Computed values

## tetragonal AgGaS2 (110)/β-Zr2N2S (0001) interface
r2SCAN+rVV10 results
ideal work of separation: 0.60 J m⁻²
shortest film–substrate distance: 1.98 Å
dipole-induced potential shift at the interface: 0.81 eV

## orthorhombic PdGe (101)/tetragonal Ba4As2O (110) interface
r2SCAN+rVV10 results
remark: this method failed a lab check: work of separation
ideal work of separation: 1.10 J m⁻²